{"formula": "hydroxylated (101) face of α-cristobalite SiO2 with 4.9 OH nm⁻² present as single silanols", "case": "band of the symmetric C-H stretch of CH3 bonded to Si (2 modes per cell) at the reacting site after the step O-H* + SiMe3(OEt) → O-SiMe2(OEt)* + CH4, A_cell = 1.6 nm²", "xc": "rev-vdW-DF2", "remark": "not checked against measurements; the product may have lower forms", "infrared band strength per cell for out-of-plane polarisation [km/mol]": 4.0}
{"formula": "amorphous InGaZnO4 surface carrying 6.9 × 10¹⁴ OH/cm²", "case": "band of the bend of OH bonded to two Zn (mixed with the bend of OH bonded to Ga and In; the lower in wavenumber of 2 such; one mode per cell) at the reacting site before the step O-SiH2(NEt2)* + H2O → O-SiH2(OH)* + HNEt2 (earlier: SiH2(NEt2)2 binds at O-H and loses NEt2 as HNEt2), A_cell = 1.2 nm²", "xc": "rev-vdW-DF2", "remark": "not checked against measurements; one small patch, and a learned potential made the glass", "infrared band strength per cell for out-of-plane polarisation [km/mol]": 0.0}
{"formula": "β-Si3N4(0001) with 6.0 OH and 6.0 NH per nm²", "case": "band of the bend of OH bonded to Si (3 modes per cell) at the reacting site after the step O-H* + Hf(NMe2)4 → O-Hf(NMe2)3* + HNMe2, 1.5 nm² cell", "xc": "r²SCAN+rVV10", "remark": "not checked against measurements; the product may have lower forms", "infrared band strength per cell for out-of-plane polarisation [km/mol]": 100}
{"formula": "Ru(0001) with no preadsorbed species", "case": "band of the symmetric W-C stretch of C bonded to O and W (one mode per cell) at the reacting site after the step W(CO)6 → W(CO)5* + CO*, A_cell = 1.0 nm²", "xc": "r²SCAN+rVV10", "remark": "not checked against measurements; the product may have lower forms", "infrared band strength per cell for out-of-plane polarisation [km/mol]": 5.6}